Task: estimate the HSE12s result for the (010) surface of LaSeO3F (P21/m) (7.4 Å film) (remark: doubtful: it includes the strain energy of another functional's geometry).
Answer: E_surf 0.36 J/m²

Q: What does LDA give for the (100) face of GaInSSe (#31) (5.8 Å thick film)?
A: The E_surf is 0.72 J/m².

Task: estimate the vdW-DF3-opt1 result for the (101) face of Ta2HfGe2 (#127) (12.5 Å thick film) (remark: doubtful: it includes the strain energy of another functional's geometry).
Answer: E_surf 2.49 J/m²

Task: estimate the HSE06 result for the (100) surface of FrK2CrO4 (I-42m) (9.6 Å film) (remark: doubtful: it includes the strain energy of another functional's geometry).
Answer: E_surf 0.34 J/m²

Task: estimate the LDA result for the (010) face of AlCu2Pt (#12) (5.5 Å thick film) (remark: doubtful: it includes the strain energy of another functional's geometry).
Answer: E_surf 2.37 J/m²

Task: estimate the PET-MAD-S 1.6 (machine-learned potential) result for the (11-20) surface of KScSe2 (R-3m) (7.9 Å film).
Answer: E_surf 0.53 J/m²

Task: estimate the HSE06 result for the (110) face of Nb2HfCN2 (#107) (6.7 Å thick film) (remark: doubtful: it includes the strain energy of another functional's geometry).
Answer: E_surf 1.56 J/m²

Task: estimate the r2SCAN result for the (001) face of AlGaP2 (#11) (6.4 Å thick film).
Answer: E_surf 0.73 J/m²

Q: What does MACE-MPA-0 (machine-learned potential) give for the (110) face of Al3Zn2Y3 (#63) (8.1 Å thick film)?
A: The E_surf is 1.26 J/m².

Q: What does r2SCAN give for the (100) surface of InAu2Sb (Pmmn) (4.3 Å film) (remark: doubtful: it includes the strain energy of another functional's geometry)?
A: The E_surf is 0.62 J/m².

Task: estimate the HSE06 result for the (001) face of Al2CuAu6 (#69) (12.4 Å thick film) (remark: doubtful: it includes the strain energy of another functional's geometry).
Answer: E_surf 1.04 J/m²

Task: estimate the PBEsol+U result for the (11-20) surface of CuZnOS (P3m1) (10.0 Å film) (remark: doubtful: it includes the strain energy of another functional's geometry).
Answer: E_surf 0.61 J/m²

Q: What does PBEsol give for the (001) face of GaInS2 (#15) (11.9 Å thick film)?
A: The E_surf is 0.48 J/m².

Task: estimate the r2SCAN result for the (10-10) surface of Mg5Cu (P-62m) (4.6 Å film).
Answer: E_surf 0.89 J/m²

Task: estimate the PBEsol result for the (111) face of GaRh3 (#221) (13.1 Å thick film).
Answer: E_surf 1.77 J/m²

Q: What does MACE-MPA-0 (machine-learned potential) give for the (100) surface of UCu2Si2 (I4/mmm) (7.8 Å film)?
A: The E_surf is 1.69 J/m².

Q: What does r2SCAN give for the (010) face of AlGaN2 (#33) (12.6 Å thick film)?
A: The E_surf is 2.26 J/m².

Task: estimate the r2SCAN result for the (0001) surface of α-Ga2O3 (R-3c) (9.0 Å film).
Answer: E_surf 1.27 J/m²

Q: What does PBEsol give for the (110) face of BaI2O6 (#15) (12.3 Å thick film)?
A: The E_surf is 0.29 J/m².

Task: estimate the r2SCAN result for the (010) face of Sc6GeS5 (#12) (16.5 Å thick film).
Answer: E_surf 1.11 J/m²

Task: estimate the HSE06 result for the (110) surface of RhNi4 (I4/mmm) (7.2 Å film) (remark: doubtful: it includes the strain energy of another functional's geometry).
Answer: E_surf 1.72 J/m²

Task: estimate the HSEsol result for the (101) face of Al5Sc4Mg (#123) (12.5 Å thick film) (remark: doubtful: it includes the strain energy of another functional's geometry).
Answer: E_surf 1.53 J/m²

Task: estimate the WC result for the (11-20) face of Cu2Ni2Ru (#166) (7.7 Å thick film) (remark: doubtful: it includes the strain energy of another functional's geometry).
Answer: E_surf 2.68 J/m²

Q: What does PBEsol give for the (110) face of In2Ir (#225) (11.2 Å thick film)?
A: The E_surf is 1.12 J/m².